DFT-LDA run on orthorhombic TiWO5 (space group Amm2, orthorhombic), uniaxial [010] strain of -0.8% finished: DOS within ~0.2 eV of E_F = 0.092 states/eV per atom, E_strained − E_unstrained = 0.903 meV atom⁻¹, stress along the uniaxial loading direction (positive for tension) = -2.576 GPa
DFT (PBE) run on Co4HfZrSi4 (space group Cmmm) finished: DOS within ~0.2 eV of E_F = 0.496 states/eV per atom
DFT (PBEsol) run on Ba2PbSnO6 (space group P4/mmm) (remark: doubtful) finished: DOS within ~0.2 eV of E_F = 0.092 states/eV per atom
r2SCAN meta-GGA run on tetragonal Ag3In2Sn (space group P4/mmm, tetragonal), uniaxial [100] strain of +2.25% finished: DOS within ~0.2 eV of E_F = 0.351 states/eV per atom, stress along the uniaxial loading direction (positive for tension) = 0.949 GPa
DFT (PBE) run on HfTa3Si4 (space group Pm) finished: DOS within ~0.2 eV of E_F = 0.495 states/eV per atom
r2SCAN+D3(BJ) run on Bi (space group C2/m) (remark: doubtful) finished: DOS within ~0.2 eV of E_F = 0.571 states/eV per atom, mean carrier speed at the Fermi energy = 12.91 10⁵ m/s
DFT (PBEsol) run on hexagonal ZrN (space group P63/mmc, hexagonal), (11-20) in-plane biaxial strain of -1.5%, no out-of-plane cell relaxation finished: DOS within ~0.2 eV of E_F = 0.248 states/eV per atom, E_strained − E_unstrained = 11.50 meV atom⁻¹, avg. in-plane stress (+ = tension) = -10.54 GPa
DFT-LDA run on cubic NaBi2 (space group Fd-3m, cubic) (remark: doubtful) finished: DOS within ~0.2 eV of E_F = 0.629 states/eV per atom
r2SCAN meta-GGA run on orthorhombic ZrTiSi2 (space group Pmmm, orthorhombic) finished: DOS within ~0.2 eV of E_F = 0.465 states/eV per atom, mean carrier speed at the Fermi energy = 4.779 10⁵ m/s
DFT-LDA run on monoclinic Zr2Ti2NbN5 (space group C2/m, monoclinic), (001) biaxial strain, ε = -1% finished: DOS within ~0.2 eV of E_F = 0.391 states/eV per atom
DFT (PBEsol) run on hexagonal TiAl (space group P-6m2, hexagonal), (0001) in-plane biaxial strain of +3%, no out-of-plane cell relaxation finished: DOS within ~0.2 eV of E_F = 1.362 states/eV per atom, mean carrier speed at the Fermi energy = 2.837 10⁵ m/s, E_strained − E_unstrained = 21.85 meV atom⁻¹, avg. in-plane stress (+ = tension) = 6.374 GPa
BLYP run on orthorhombic Cu6SnSb (space group Pmm2, orthorhombic) (remark: doubtful: it relaxed to a cell whose proportions differ from the given one's by over 8%) finished: DOS within ~0.2 eV of E_F = 0.289 states/eV per atom
PBEsol+SOC run on L12 TiZn3 finished: DOS within ~0.2 eV of E_F = 0.817 states/eV per atom, mean carrier speed at the Fermi energy = 3.475 10⁵ m/s
DFT-LDA run on rock-salt HfN (space group Fm-3m), on the lattice of ScN finished: DOS within ~0.2 eV of E_F = 0.306 states/eV per atom, mean carrier speed at the Fermi energy = 10.90 10⁵ m/s
DFT (PBEsol) run on CdGeP2 (space group R3m), +1.5% biaxial strain in the (0001) plane finished: DOS within ~0.2 eV of E_F = 0.248 states/eV per atom, E_strained − E_unstrained = 3.570 meV atom⁻¹, avg. in-plane stress (+ = tension) = 1.752 GPa
revPBE run on TiTaO4 (space group I-4m2), -2% uniaxial strain along [100] finished: DOS within ~0.2 eV of E_F = 0.584 states/eV per atom, spin polarisation near the Fermi level = 87.63 %, maximum local spin moment = 0.698 μB